{"formula": "Sn3ZnS4", "sg": "#166", "xc": "TM", "density of states within about 0.2 eV of the Fermi level [states/eV per atom]": 0.068}
{"formula": "PuRh3", "sg": "#221", "case": "(110) plane strained biaxially by +1%", "xc": "hybrid DFT (HSE06)", "remark": "doubtful: the cells may be in different spin or electronic states, so their differences needn't come from the stated change", "density of states within about 0.2 eV of the Fermi level [states/eV per atom]": 1.013, "mean Fermi velocity [10⁵ m/s]": 3.330}
{"formula": "NbTi2SSe5", "sg": "#156", "case": "+3% biaxial strain parallel to (0001), zero out-of-plane strain", "xc": "MS-PBEl", "remark": "doubtful", "density of states within about 0.2 eV of the Fermi level [states/eV per atom]": 0.438}
{"formula": "VRu3", "sg": "I4/mmm", "xc": "WC", "density of states within about 0.2 eV of the Fermi level [states/eV per atom]": 1.124, "mean Fermi velocity [10⁵ m/s]": 4.188}
{"formula": "Hf2PdN", "sg": "#63", "xc": "DFT-PBEsol", "density of states within about 0.2 eV of the Fermi level [states/eV per atom]": 0.640}
{"formula": "CaO2", "sg": "#225", "xc": "HSE12", "remark": "doubtful: a missing or small moment may come from starting with too little spin, or none", "density of states within about 0.2 eV of the Fermi level [states/eV per atom]": 1.529, "mean Fermi velocity [10⁵ m/s]": 3.020}
{"formula": "SiC", "sg": "#115", "case": "+1% biaxial strain parallel to (001), zero out-of-plane strain", "xc": "hybrid DFT (HSE06)", "density of states within about 0.2 eV of the Fermi level [states/eV per atom]": 0.195}
{"formula": "Ni5B2", "sg": "#65", "xc": "mBEEF", "density of states within about 0.2 eV of the Fermi level [states/eV per atom]": 0.555, "spin polarisation near the Fermi level [%]": -20.44, "largest spin moment on one atom [μB]": 0.795}
{"formula": "WCu8", "sg": "I4/mmm", "xc": "hybrid DFT (HSE06)", "density of states within about 0.2 eV of the Fermi level [states/eV per atom]": 0.353}
{"formula": "ZrTaSTe3", "sg": "#156", "case": "+3% biaxial strain parallel to (0001), zero out-of-plane strain", "xc": "rVV10", "density of states within about 0.2 eV of the Fermi level [states/eV per atom]": 0.717, "energy relative to the unstrained cell [meV/atom]": 15.07, "mean in-plane stress, positive in tension [GPa]": 2.833}
{"formula": "CaFe2Si2", "sg": "#139", "case": "P = 2 GPa", "xc": "DFT (LDA)", "density of states within about 0.2 eV of the Fermi level [states/eV per atom]": 0.980, "spin polarisation near the Fermi level [%]": -52.48, "largest spin moment on one atom [μB]": 1.235}
{"formula": "Hf4NiGaN2", "sg": "#187", "case": "in the unit cell of Hf4ZnGaN2", "xc": "rSCAN", "density of states within about 0.2 eV of the Fermi level [states/eV per atom]": 0.578}
{"formula": "TiSe2", "sg": "#186", "xc": "r2SCAN+rVV10", "density of states within about 0.2 eV of the Fermi level [states/eV per atom]": 0.267}
{"formula": "Fe2Pd2Ni5", "sg": "#12", "case": "(010) plane strained biaxially by +1.5%", "xc": "DFT (r2SCAN)", "density of states within about 0.2 eV of the Fermi level [states/eV per atom]": 0.677, "spin polarisation near the Fermi level [%]": -61.10, "largest spin moment on one atom [μB]": 3.248, "energy relative to the unstrained cell [meV/atom]": 2.980, "mean in-plane stress, positive in tension [GPa]": 2.593}
{"formula": "HfFe2Al", "sg": "#225", "case": "+1% axial strain in the [110] direction", "xc": "DFT-PBEsol", "density of states within about 0.2 eV of the Fermi level [states/eV per atom]": 1.023, "mean Fermi velocity [10⁵ m/s]": 2.071, "spin polarisation near the Fermi level [%]": -71.89, "largest spin moment on one atom [μB]": 0.515, "energy relative to the unstrained cell [meV/atom]": 1.079, "uniaxial stress, positive in tension [GPa]": 2.602}
{"formula": "Sn4GeSi3", "sg": "P3m1", "case": "at 1 GPa", "xc": "DFT (r2SCAN)", "density of states within about 0.2 eV of the Fermi level [states/eV per atom]": 0.224}
{"formula": "Hf3Co2NiSi3", "sg": "#156", "xc": "DFT (LDA)", "density of states within about 0.2 eV of the Fermi level [states/eV per atom]": 0.313}
{"formula": "Sc2Mn2Ga2C", "sg": "#12", "case": "P = 5 GPa", "xc": "DFT (LDA)", "density of states within about 0.2 eV of the Fermi level [states/eV per atom]": 0.584}
{"formula": "Gd2C", "sg": "#166", "case": "-2% axial strain in the [0001] direction", "xc": "DFT (r2SCAN)", "density of states within about 0.2 eV of the Fermi level [states/eV per atom]": 0.471, "mean Fermi velocity [10⁵ m/s]": 3.323, "spin polarisation near the Fermi level [%]": 7.06, "largest spin moment on one atom [μB]": 7.187, "energy relative to the unstrained cell [meV/atom]": 2.027, "uniaxial stress, positive in tension [GPa]": -1.144}
{"formula": "Mg5NiIn", "sg": "#123", "case": "+1.5% biaxial strain parallel to (001), zero out-of-plane strain", "xc": "DFT-PBEsol", "density of states within about 0.2 eV of the Fermi level [states/eV per atom]": 0.406, "energy relative to the unstrained cell [meV/atom]": 2.919, "mean in-plane stress, positive in tension [GPa]": 1.576}
{"formula": "SnSSe", "sg": "#160", "case": "in the unit cell of WSSe", "xc": "r2SCAN+D3(BJ)", "density of states within about 0.2 eV of the Fermi level [states/eV per atom]": 0.372}
{"formula": "BaAg2Pd", "sg": "#63", "xc": "hybrid DFT (HSE06)", "density of states within about 0.2 eV of the Fermi level [states/eV per atom]": 0.273}
{"formula": "Ba2ScC4", "sg": "I4/mmm", "xc": "TM", "density of states within about 0.2 eV of the Fermi level [states/eV per atom]": 0.716}
{"formula": "Nb5Ru", "sg": "#65", "xc": "DFT-PBEsol", "density of states within about 0.2 eV of the Fermi level [states/eV per atom]": 0.744}